Task: estimate the DD-RSH-CAM result for In-site Mg (Mg(In)) in Sc3InS6 in R3, no. 146.
Answer: ε(-/+) − E_v 0.63 eV and E_c − ε(-/+) 2.11 eV

Task: estimate the r2SCAN+rVV10 with HSE06 band edges result for Hg-site Li (Li(Hg)) in HgZn3Te4 in Pmn2_1, no. 31.
Answer: ε(-/0) − E_v 0.05 eV and E_c − ε(-/0) 1.59 eV